Computed values

Task: estimate the ωB97X-D3(BJ) result for gaseous ZnMe(CF3) (name: methyl(trifluoromethyl)zinc).
Answer: minimum Zn–C distance between central atom and ligand 1.930 Å, longest Zn(center)–C(ligand) distance 1.996 Å and bond angle ∠(C–Zn–C) 180 degrees

Task: estimate the PBE0-D3(BJ) on r2SCAN+rVV10 geometries result for one H2 molecule in low-density amorphous form of SiO2 (most stable site in a single supercell, center 3.14 Å from the nearest unperturbed host atom, shortest guest–host distance d(H–O) = 2.87 Å) (remark: not checked against measurements; the glass is a bond-switching model).
Answer: binding energy of the dissolved species in the host (free gas as zero, negative if bound) -0.14 eV

Task: estimate the rev-vdW-DF2 on r2SCAN+rVV10 geometries result for one Ir atom on free-standing monolayer 1T-PtSe2 with one Pt vacancy (remark: the same calculation in r2SCAN+rVV10 missed its lab check; a much deeper state that heals the lattice may be missing; a lower state that displaces an atom of the sheet isn't counted).
Answer: E_ads at the most favorable site, referenced to the isolated atom, positive for binding 7.39 eV and lowest-energy-site energy with respect to an adatom on the pristine monolayer -3.26 eV

Q: What does rev-vdW-DF2 give for Mo(111) slab with a C6H6 adsorbate layer (1.55 nm² surface supercell) (remark: not checked against measurements; a forced packing, past saturation)?
A: The average binding energy per adsorbate at 3.2 per nm², with negative meaning bound is -1.07 eV.

Q: What does LAK ΔSCF on r2SCAN geometries give for an O atom (neighbours Zn at 1.92 Å (which has 4 O), Zn at 2.01 Å (3 O), In at 2.07 Å (5 O), In at 2.42 Å (5 O)) in amorphous InGaZnO4 of low density (5.24 g/cm³) (defect-free, quenched sample 1) (remark: not checked against measurements; a learned potential made the glass)?
A: The O 1s core-level shift (CLS) from the mean O binding energy in the pristine film is -0.43 eV.

Q: What does LAK + Landauer transport give for N at the symmetric (10-12)[1-210] tilt GB in Ru (hcp) (interstitial occupancy, solute areal density of 2.92×10¹⁴ cm⁻²) (remark: the same calculation in r2SCAN missed its lab check on pure metals' clean boundaries; may not be converged)?
A: The impurity-induced excess boundary resistance (resistance × area) is -0.022 fΩ m², the specific resistance (resistance × area) is 0.528 fΩ m², the mean electron reflectivity is 47.9 % and the Landauer conductance divided by cross-sectional area is 0.9078 ×10¹⁵ S/m².

Q: What does r2SCAN+rVV10 give for hydroxylated monoclinic HfO2(001), with 7.6 bridging OH per nm², after adsorbing 5.7 HCl per nm² (1.05 nm² cell) (remark: a rebuilt layer, which a real surface needn't reach)?
A: The change in the vacuum level from the unmodified surface, with potentials aligned deep in the slab is 1.80 eV.

Q: What does r2SCAN+rVV10 give for the reaction Ru(EtCp)2 → C14H17Ru* + H* (by C-H scission; Ru(EtCp)2 = bis(ethylcyclopentadienyl)ruthenium) at a full inhibitor layer of HCOOH (bound by HCOOH → CHO2* + ½ H2; 6.7 per nm²) on bare copper(111) (1.48 nm² surface unit cell) (remark: an unconfirmed saddle; the inhibitors move aside, over an unknown barrier)?
A: The reacting C-H distance at the transition state is 1.90 Å, the reacting H-Cu distance at the transition state is 1.56 Å and the reacting C-Cu distance at the transition state is 2.13 Å.

Task: estimate the RPBE//rev-vdW-DF2 result for SiHI adsorbed on Ru/Si-terminated CsCl-type RuSi(110) (remark: the same calculation in rev-vdW-DF2 missed its lab check).
Answer: energy of formation from SiH4(g), HI(g) and H2(g) -1.15 eV

Task: estimate the r2SCAN + SOC + Boltzmann transport with a constant mean free path result for orthorhombic Pd5Ga3 [No. 55] (after r2SCAN structural relaxation, unit cell with c < a < b) (remark: the same calculation in r2SCAN missed its lab check).
Answer: apparent charge-carrier density from the modulus of the mean Hall constant at 295 K 1.75 ×10²² cm⁻³ and carrier Hall mobility normalised to a mean free path of 1 nm at 295 K 2.00 cm²/(V s)

Task: estimate the optB88-vdW//rev-vdW-DF2 result for protonation of adsorbed acac by H2O* to form Hacac* and OH* on Pt(111) (Hacac: acetylacetone (enol), acac: acetylacetonate) (remark: not checked against measurements).
Answer: reaction energy for separately adsorbed reactants and products 0.32 eV

Q: What does r2SCAN+rVV10 give for monoclinic (P21/c) ZrO2 with S on 6.25% of the anion sites (stress-free, Zr32O60S4 cell)?
A: The average dynamical charge of Zr, Born (transverse) is 5.34 e, the average dynamical charge of O, Born (transverse) is -2.71 e and the average dynamical charge of S, Born (transverse) is -2.07 e.

Q: What does HSE06+rVV10 on r2SCAN+rVV10 geometries give for one Mo atom on free-standing pristine graphene sheet under 2% biaxial tension (remark: not checked against measurements; assumes that the spin changes freely)?
A: The barrier to cross the sheet from its landing position is 6.69 eV.

Task: estimate the r2SCAN + T-matrix and Boltzmann transport result for H on a lattice site in Si (charge state +1, off-site H (interstitial–vacancy-like), free-carrier scattering neglected, defect concentration 1×10²⁰ cm⁻³) (remark: this method missed its lab check on dopants that give free carriers; rough, as an atom is too loosely held to be harmonic).
Answer: lattice thermal conductivity suppression (1 − κL/κL,0) at 300 K 71 % and increase in inverse thermal conductivity at 300 K 15 m K/kW

Task: estimate the r2SCAN on r2SCAN+rVV10 geometries result for the reaction Zr-O + H2O → Zr-OH + H-O of one molecule with one Zr-O bond in amorphous ZrO2 (lowest found in a search over such bonds) (remark: the same calculation in r2SCAN+rVV10 missed its lab check on reaction energies; a learned potential made the glass; the search is unsure in glasses with a metal; the attacked bond doesn't fully break).
Answer: ΔEr with respect to the isolated gas molecule and the empty glass host (exothermic if < 0) -0.96 eV

Q: What does ωB97M-V//ωB97X-D3(BJ) give for the gas-phase oxidative addition of HCl to Ru(CO)4 to form RuHCl(CO)4 (remark: this method missed its lab check on activation energies; part of the path wasn't followed, so the barrier may be higher)?
A: The ΔH‡(298 K) from separated reactants on the singlet surface is -20.9 kJ/mol.

Task: estimate the harmonic transition-state theory on RPBE//rev-vdW-DF2 result for Cl loss from SiCl3OC(CH3)(CHC(CH3)(O))* to give SiCl2OC(CH3)(CHC(CH3)(O))* + Cl* on RhSi(011) (MnP-type, Si-terminated, axis convention b < a < c) (remark: a lower, chelated state may have been missed).
Answer: lg(k_fwd/s⁻¹) at 200 °C 1.5, lg(k_fwd/s⁻¹) at 300 °C 3.4 and lg(k_fwd/s⁻¹) at 400 °C 4.7

Task: estimate the ωB97M-V/SMD//B3LYP-D4 with no outer waters result for aqueous [Cr(NH3)4(H2O)2]³⁺ (octahedral, quartet).
Answer: IAO partial charge of Cr 1.52 e, mean IAO partial charge per coordinated ammonia molecule 0.27 e, mean net charge per inner-sphere water molecule in the intrinsic atomic orbital basis 0.19 e, IAO partial charge of the most positively charged hydrogen atom 0.450 e and spin population on Cr 3.07

Q: What does RPBE//r2SCAN+rVV10 give for the reaction In(CH3)3(g) → In(CH3)2* + CH3* (dissociative adsorption; In(CH3)2 goes to the N atom and CH3 to the Al atom) at two bonded surface atoms (bare Al and bare N) on clean AlN (10-10) (surface cell area 1.23 nm²) (remark: not checked against measurements)?
A: The product energy referenced to the separated reactants is -1.25 eV.

Task: estimate the r2SCAN with a full core hole result for an O atom (neighbours In at 2.10 Å (which has 4 O), Zn at 2.14 Å (5 O), In at 2.16 Å (5 O), Zn at 2.24 Å (5 O)) in amorphous indium gallium zinc oxide with an atomic ratio of In:Ga:Zn = 5:1:6 (quenched, defect-free, sample ID 2, 1 eV broadening applied, energy calibrant: measured ZnO peak) (remark: such values missed their lab check; a learned potential made the glass).
Answer: O K-edge absorption onset at a cross section of 0.25 Mb 531.25 eV, absorption-weighted mean photon energy ⟨E⟩ at the O K edge from 528 to 548 eV 537.94 eV, oxygen K-edge absorption peak energy (1st of 2 peaks) 533.7 eV and hν at the 2nd of 2 O K-edge absorption maxima 537.6 eV

Q: What does PBE0-D3(BJ)/SMD//B3LYP-D4 with no outer waters give for the aqueous conversion of [CrOF4(H2O)] (distorted octahedral, singlet) to [CrOF4] (square pyramidal, singlet) (balanced by liquid water) (remark: not checked against measurements)?
A: The ΔG⦵ at 25 °C is 0.6 kJ/mol.

Q: What does rev-vdW-DF2 give for the band of the umbrella of CH3 bonded to Si (one mode per cell) at the reacting site after the step N-H* + SiMe2(NMe2)2 → N-SiMe(NMe2)2* + CH4 on β-Si3N4(0001) with 6.0 NH2/nm² and 6.0 NH/nm² (1.5 nm² supercell) (remark: not checked against measurements; the product may have lower forms)?
A: The integrated IR absorption intensity per cell, polarised along the surface normal is 5.2 km/mol.

Task: estimate the r²SCAN result for P on Si's site at the C core of the basal 90° Shockley partial in SiC [P63mc] (4H polytype, Burgers vector 1/3⟨1-100⟩, line along ⟨11-20⟩, glide plane (0001), core structure: glide set, with the double-period reconstruction, one defect per 12.3 Å of line).
Answer: P nearest-neighbour distance at the dislocation core (q = +1) 1.77 Å, q_Löwdin(P) at the dislocation core, defect charge q = +1 1.32 e, distance from the dislocation core center to the most stable site, q = +1 3.2 Å and excess Voronoi cell volume in the defect-free core at its preferred segregation site (charge state +1) -5.8 %

Task: estimate the ωB97M-V//ωB97X-D3(BJ) result for gaseous IrO3 (name: iridium trioxide).
Answer: spin multiplicity of the ground state 2